crystal	space group	case	method	remark	result
bare Co(0001)	-	Br atom (bonded to 3 Co of the surface; one of 2 alike) of reacted Br2 (split into 2 × Br (on Co)), coverage 1.19 per nm²	r2SCAN on r2SCAN+rVV10 geometries	other products may be lower	Bader effective charge of bromine in the ground state -0.44 e; q_Bader(Br) with the core hole (hole charge included) 0.01 e; increase in the adsorbate's Bader electron population with the core hole (an overestimate of the charge transfer) 0.58
TiAlN2	I41/amd	Br trapped at a vacancy of Ti, Br next to 6 N, 3 Ti and 1 Al, with one Al shifted from its own site onto an Ti site	DFT-r2SCAN	-	Bader charge on Br -0.36 e; volume of the Br atom's Bader basin 15.2 Å³